DFT results

| crystal | space group | case | measured | method | remark | result |
|---|---|---|---|---|---|---|
| Zr2SSe2Te | No. 156 | I_Te (site 2 of 2), substitution level 1/8 | - | r2SCAN+D3(BJ) | - | energy of substitution -0.81 eV |
| 2H-molybdenum diselenide | - | V_Se^×, 24-atom supercell, Mo-rich conditions | - | PET-OMat-S+D3(BJ) (machine-learned potential) | - | formation enthalpy 2.29 eV |
| SrCaO2 | No. 166 | P_O, substitution level 1/14 | - | r2SCAN meta-GGA | - | calculated maximum gap around the Fermi energy 1.774 eV; calculated energy gap between occupied and unoccupied states 0.525 eV |
| CrMoN2 | No. 25 | - | - | LAK | doubtful | calculated band gap Eg 0.00 eV |
| BaAu2PbO4 | C2/m | (010) surface, 3.8 Å film | - | revPBE | - | calculated Eg^dir 0.643 eV |
| GeSiO4 | No. 109 | (110) facet, t_film = 4.3 Å | - | DFT (PBEsol) | - | electron affinity 5.47 eV |
| ReO3-type tungsten(VI) oxide | - | H_i^×, simulation box of 32 atoms | - | LAK | - | net μ_spin per cell 1 μB; maximum site-projected spin moment 0.386 μB |
| α-stannous oxide | - | 2D form, 3-layer-thick film | - | vdW-DF-C09 | - | cleaving energy 0.62 J/m2 |
| monoclinic zirconium dioxide | - | (001) facet, t_film = 10.4 Å | ZrO2 (monoclinic, P21/c): mean surface energy = 1.9 J/m² (surface enthalpy, derived from calorimetric data) | DFT (PBEsol) | - | surface energy σ 1.52 J/m2 |
| α-silver gallium oxide | - | S_O, substitution level 1/14 | - | DFT (PBEsol) | - | energy of substitution 2.78 eV |
| zinc-blende iron mononitride | - | (110) facet, t_film = 9.0 Å | - | DFT (PBE) | - | WF 5.03 eV |
| Na4Br3Cl | Pm-3m | - | - | PBEsol+D3(BJ) | - | modulus of rigidity (Hill average) 15.18 GPa; aggregate Young's modulus Y (VRH) 38.29 GPa; ΔH_mix relative to NaCl (Fm-3m) and NaBr (Fm-3m) 9.047 meV atom⁻¹; νH 0.261; polycrystalline longitudinal sound velocity 3.825 km/s; polycrystalline shear wave velocity 2.175 km/s |
| TaNbWS6 | No. 8 | - | - | optB88-vdW | doubtful | DOS within ~0.2 eV of EF 0.248 states/eV per atom |
| InGa3Se4 | No. 11 | 2D form, 1 ML | - | PBE+D3(BJ) | - | cleaving energy 0.30 J/m2 |
| zinc-blende gallium bismuthide | - | - | - | r2SCAN+D3(BJ) | - | DOS within ~0.4 eV of EF 0.074 states/eV per atom |
| Ta2W3CN4 | No. 187 | S_C, substitution level 1/4 | - | DFT (PBEsol) | - | DOS within ~0.4 eV of EF 0.371 states/eV per atom |
| Al3Ag | Pm-3m | (111) surface, 18.8 Å film | - | RPBE | - | WF 3.83 eV |
| WSSe | P-3m1 | sheet, 1 layer | - | vdW-DF-cx | doubtful | IP 5.18 eV |
| Sn2SbS2I3 | No. 36 | - | Sn2SbS2I3 (orthorhombic, Cmcm): density = 5.44 g/cm³ (X-ray density) | rev-vdW-DF2 | - | lattice constant a 4.296 Å; unit cell dimension b 14.39 Å; lattice constant c 16.54 Å; calculated density 5.224 g cm⁻³; mean nearest-neighbor separation 2.782 Å; mean interlayer distance 7.193 Å |
| MgAl2 | - | slab model of the (11-20) surface, approx. thickness: 7 Å, orientation: {110} (parent cubic basis) | - | DFT-LDA | - | lattice constant a 5.094 Å; unit cell dimension b 7.091 Å; mean nearest-neighbor separation 2.786 Å; distance between the outermost atomic planes 6.115 Å |
| orthorhombic iron diselenide | - | (100) facet, t_film = 11.7 Å | - | PW91 | doubtful | WF 4.94 eV |
| Cd4S2SeTe | No. 8 | - | - | DFT (PBEsol) | - | lowest zone-centre optic mode frequency (negative when imaginary) 29.05 cm⁻¹ |
| TaNbC | No. 156 | V_Nb^×, 27-site supercell, all Δμ = 0 relative to the elemental phases | - | PET-OMAD-S (machine-learned potential) | - | formation enthalpy 4.45 eV |
| CdSiP2 | R3m | (11-20) surface, 5.9 Å film | - | revPBE | - | DOS within ~0.2 eV of EF 0.474 states/eV per atom |